bare Mo(110) surface, surface Mo atom (bonded to 10 Mo, and to O of the adsorbate; 0.2 Å above the adsorbate-free surface's top heavy atom; one of 2 alike) beside intact adsorbed Ti(OMe)4, θ = 0.89 nm⁻²; RPBE ΔSCF on r²SCAN+rVV10 geometries (remark: its lab check passed, but had no case like this); Mo 3d5/2 core-level binding energy relative to EF (calibrated against one experimental peak): 227.93 eV; Mo 3d5/2 binding energy shift relative to the substrate peak: 0.03 eV